## the reaction MoCp2Cl2* + Si(CH3)3* → MoCp2Cl* + SiCl(CH3)3* on Mo(110)
r2SCAN+rVV10//rev-vdW-DF2 results
remark: the same calculation in rev-vdW-DF2 missed its lab check; the barrier may be far too high, as the path may not begin at the reactant's lowest pose
transition-state energy relative to the separately adsorbed reactants: 2.98 eV

## CH3C(C)CHC(CH3)CHO* + O* → CH3C(C)CHC(CH3)CO* + OH* step on the (0001) surface of Ru
optB88-vdW//rev-vdW-DF2 results
remark: the same calculation in rev-vdW-DF2 missed its lab check; a lower path, on which other bonds change too, may exist
transition-state energy relative to the separately adsorbed reactants: 1.69 eV

## the reaction RhCl3* + AlI2* → AlClI2* + RhCl2* on Al/Rh-terminated RhAl(110)
rev-vdW-DF2 results
remark: this method missed its lab check; a pose with a barely broken bond is lower; close to its periodic image, so may depend on the cell's size
transition-state energy relative to the separately adsorbed reactants: 0.31 eV

## reaction H2* + Cl* → HCl* + H* on Al/Ir-terminated IrAl(110)
rev-vdW-DF2 results
remark: this method missed its lab check; only an estimate, as no saddle converged
transition-state energy relative to the separately adsorbed reactants: 1.36 eV

## the reaction Me-amd* + CH3OH* → HMe-amd* + CH3O* on Rh(111), HMe-amd: N,N'-dimethylacetamidine, Me-amd: N,N'-dimethylacetamidinate
optB88-vdW//rev-vdW-DF2 results
remark: the same calculation in rev-vdW-DF2 missed its lab check
transition-state energy relative to the separately adsorbed reactants: 0.18 eV

## reaction Mo((CH3)3CNH)(NH)* + H* → Mo(NH)* + (CH3)3CNH2* on Mo/N-terminated β-Mo2N(001)
rev-vdW-DF2 results
remark: this method missed its lab check; only an estimate, as no saddle converged
transition-state energy relative to the separately adsorbed reactants: 2.27 eV

## NH3* + I* → NH2* + HI* step on the (110) surface of NiAl with mixed Al/Ni termination
r2SCAN+rVV10//rev-vdW-DF2 results
remark: the same calculation in rev-vdW-DF2 missed its lab check
transition-state energy relative to the separately adsorbed reactants: 2.16 eV

## WHO2Cl* + H* → WO2Cl* + H2* step on the (110) surface of W
RPBE//rev-vdW-DF2 results
remark: probably too high; only an estimate, as no saddle converged
transition-state energy relative to the separately adsorbed reactants: 1.49 eV

## CH(a) + O(a) → OH(a) + C(a) step at the iridium (211) surface
RPBE//rev-vdW-DF2 results
transition-state energy relative to the separately adsorbed reactants: 1.54 eV

## surface reaction Si2H6* + Cl* → SiH3SiH2* + HCl* on the Si-terminated (111) surface of C54 TiSi2
RPBE//rev-vdW-DF2 results
remark: only an estimate, as no saddle converged
transition-state energy relative to the separately adsorbed reactants: 1.15 eV

## reaction SiF* + H* → HF* + Si* on Si-terminated MnP-type RhSi(011) (axes b < a < c)
RPBE//rev-vdW-DF2 results
transition-state energy relative to the separately adsorbed reactants: 1.89 eV

## reaction Ta(Cp)* + H* → Ta* + CpH* on Al-terminated Al3Ta(110)
RPBE//rev-vdW-DF2 results
remark: only an estimate, as no saddle converged
transition-state energy relative to the separately adsorbed reactants: 2.47 eV